Sr2LaMg2In2 in R-3m by r²SCAN => colour CIELAB (L*) 79, colour CIELAB (a*) 0.00, colour CIELAB (b*) 4, colour CIELAB (C*) 4
Pd6As in P4/mmm by r²SCAN => colour CIELAB (L*) 80, colour CIELAB (a*) 2, colour CIELAB (b*) 2, colour CIELAB (C*) 3
V2WCr in F-43m by r²SCAN => colour CIELAB (L*) 81, colour CIELAB (a*) -1, colour CIELAB (b*) 3, colour CIELAB (C*) 3
TmAlB4 in Pbam by r²SCAN => colour CIELAB (L*) 73, colour CIELAB (a*) 2, colour CIELAB (b*) 4, colour CIELAB (C*) 4